Simulation summary

Task: estimate the r²SCANh result for tetragonal Pb2HfTiO6 (space group P4mm, no. 99).
Answer: formation energy from the elements -2.65 eV atom⁻¹

Q: What does DFT-r2SCAN give for NaBa2Ag6 (space group P6/mmm)?
A: The crystallographic density Dx is 6.50 g/cc, the decomposition energy (negative if stable) is 38 meV atom⁻¹, the cohesive energy (E_coh) is 2.67 eV atom⁻¹ and the N(EF) is 0.40 per eV per atom.

Task: estimate the r²SCAN0 result for cubic perovskite cesium magnesium chloride.
Answer: volume 25.9 Å3/atom

Q: What does DFT-r2SCAN give for Lu4W3Mo3O24 (space group P21212)?
A: The volume is 20.1 Å3/atom.